An O atom (bonded to 3 In, 1 Ga and 1 Zn; 2.83 Å from the defect) at an O vacancy (charge +2; the missing O was bonded to 1 In, 1 Ga and 1 Zn; nearest metals In at 2.2 Å, Ga at 2.5 Å, Zn at 2.7 Å, Zn at 2.7 Å and In at 3.5 Å) in amorphous In-Ga-Zn oxide (In:Ga:Zn = 3:2:1) was studied in r2SCAN (remark: not checked against measurements; a learned potential made the glass; without the cell's charged background, about 0.2 eV higher per unit of positive charge; with the core hole its sign may differ), where its initial-state contribution to the O 1s binding energy shift from the average over O atoms in the defect-free film equals 0.79 eV and its initial-state oxygen 1s core-electron binding energy minus that of the same atom without the defect equals 0.29 eV.

Within rev-vdW-DF2, an adsorbed H atom on CoSi2(110) with mixed Co–Si termination (the most weakly bound atom of an adsorbed layer of 9.9 H atoms/nm² (8 per cell), with the others left on the surface, most stable site) (remark: metastable, as a structure with another adatom moved lies lower) is found to have a ν_min(H) (lowest of 3 modes, fixed host) of 632 cm-1, a H vibrational frequency (second highest of three modes, frozen lattice) of 931 cm-1 and a highest of the three vibrational frequencies of H (host atoms fixed) of 1413 cm-1.

Carbon replacing sulfur in Ge4SeS3 in P-1 (an ordered alloy, on the 2i site with 3 Ge neighbours at a mean 2.43 Å) was studied in r2SCAN+rVV10, where its Bader charge on C for defect charge state q = 0 equals -1.29 e, its Bader charge on C for defect charge state q = -1 equals -1.46 e and its Bader charge on C for defect charge state q = -2 equals -1.52 e.

Within r2SCAN on r2SCAN+rVV10 geometries, a surface Zr atom (bonded to 6 O, and to Cl of the adsorbate; 0.8 Å below the adsorbate-free surface's top heavy atom; one of 3 alike) beside the adsorbed product of the step SiCl3* → SiCl2* + Cl* (earlier: Si2Cl6 dissociates at its bond to SiCl3; SiCl3 = trichlorosilyl) on bare m-ZrO2(-111) surface (coverage 0.75 per nm²) (remark: the product may have lower forms) is found to have a ground-state partial charge on Zr from Bader analysis of 2.63 e, a Bader atomic charge q(Zr) in the core-hole final state, hole charge counted of 2.67 e and a range (max − min) of Zr 3d5/2 shifts over like atoms in the initial-state approximation of 0.44 eV.

Within r2SCAN ΔSCF on r2SCAN+rVV10 geometries, an F atom (bonded to C, and to Hf of the surface; one of 2 alike) of intact adsorbed CHF3 on bare m-HfO2(001) surface (coverage 0.95 per nm²) (remark: not checked against measurements; the surface is metastable, as it has a lower form; a bond of the surface opens) is found to have an EB(F 1s) − EB(F 1s, F bonded to C in CHF3 gas) of 0.36 eV, an initial-state component of the F 1s binding energy shift with respect to F bound to C in gaseous CHF3 of 2.05 eV and a F 1s BE shift due to final-state effects, referenced to F bound to C in CHF3 vapor of -1.69 eV.

Within ωB97X-D3(BJ), the product complex of the gas-phase ligand exchange IrCl(CO)3 + Al(N(CH3)2)3 → Ir(N(CH3)2)(CO)3 + Al(N(CH3)2)2Cl (singlet) is found to have an iridium–chlorine distance for the bond that the reaction cleaves of 4.67 angstrom, a bond order (Mayer) of the Ir–Cl bond broken on going from reactants to products of 0.00, an aluminum–nitrogen distance for the bond that the reaction cleaves of 1.92 angstrom, a bond order (Mayer) of the Al–N bond broken on going from reactants to products of 0.73, a d(Ir–N) for the bond formed by the reaction of 2.16 angstrom and a MBO of the Ir–N bond that forms in the reaction of 0.40.

Within HSE06 on r2SCAN+rVV10 geometries, m-phase HfO2 (P21/c) containing aluminum at 12.5% and tungsten at 6.25% of all cations (stress-free, one quasi-random Hf26Al4W2O64 cell) (remark: not checked against measurements) is found to have a relative energy (polar Pca2_1 phase = 0) of -84.7 meV per formula unit.

Within r2SCAN, Ti impurity at the coincidence-matched Rh(111)/Ta(110) (bcc) heterointerface (one solute atom per 0.75 nm², matched at 6:5 surface cells, rotated by 19.5°, Ta strained by -0.4% and -2.4%) (remark: not checked against measurements; an idealized interface, with no sites tried inside the Ta; the host has moments that may be an artifact; the conductor would break within itself first) is found to have a ΔE_seg (free surface) for a solute moving from a bulk Rh substitutional site onto the Rh fracture surface, negative if bound of -0.42 eV.

A hafnium-site vacancy next to tungsten replacing hafnium in HfZrO4 in Pc (polar orthorhombic phase, Hf and Zr in alternate (001) planes, charge -1, spin 1/2, about C1 symmetry, nucleus: Hf with 7 O at 2.02 to 2.26 Å, 2.12 Å from the atom with the most spin) was studied in DD-PBE0 on HSE06 geometries (remark: this charge is never the stable one), where its Voronoi spin population of the atom equals -0.012 electrons.

Within r2SCAN+rVV10, antipolar orthorhombic Pbca Hf0.5Zr0.5O2 with a beryllium cation fraction of 3.12% and a compensating oxygen-vacancy concentration of 1.56% of O sites (clamped to the polar phase's (111) plane at 0% biaxial strain, in its own lowest orientation, one quasi-random Zr16Hf15BeO63 cell) is found to have an average volume per cation of 33.50 Å³ and a mean in-plane stress (tensile positive) of 1.8 GPa.

A surface Ge atom (bonded to 3 Ge, and to Al of the adsorbate; 0.1 Å above the adsorbate-free surface's top heavy atom) beside the adsorbed product of the step Ge-H* + AlMe3 → Ge-AlMe2* + CH4 on H-covered Ge(100)-p(2×1) with all dimers doubly occupied (one H per dimer Ge) (coverage 0.78 per nm²) was studied in r2SCAN+rVV10 (remark: the product may have lower forms), where its minimum Ge–Ge bond length equals 2.46 angstrom, its length of the longest germanium–germanium bond equals 2.51 angstrom and its Ge–Al(ads) bond length equals 2.47 angstrom.

One impact of a neutral 25 eV Ar atom on Si(100)-(2×1), with one H on each dimer atom, after adding 5.1 HF per nm² (incident along the normal, on a line that passes 1.55 Å from F 0.4 Å above the top and 1.44 Å from Si 0.5 Å below the top, slab at 0 K, at the moment of the greatest force on the projectile) was studied in r2SCAN molecular dynamics (remark: one trajectory, not a mean), where its force acting on the projectile equals 12.4 eV/Å, its instantaneous distance of the projectile from the nearest fluorine atom equals 1.91 angstrom, its depth of the impinging particle referenced to the topmost atom of the host (positive downwards) equals -1.06 angstrom and its kinetic energy (KE) of the impinging particle equals 19.49 eV.